{"formula": "Si(001) with an overlayer of SiO2 (model 2)", "case": "Si atom (bonded to 2 O at 1.61 to 1.63 Å and 2 Si at 2.32 to 2.35 Å; 2.3 Å from the defect's centre; 1.3 Å into the Si from the interface) at a regular Si-Si bond with added H (charge 0; spin moment 1 μB; 1.8 Å into the Si from the interface) in a stack", "xc": "hybrid DFT (HSE06)", "remark": "one small model of the interface; atoms move off their sites; the passivant doesn't stay bonded at the defect; the named bond stays whole, and another breaks", "IAO partial charge on Si in the ground state [e]": 1.08}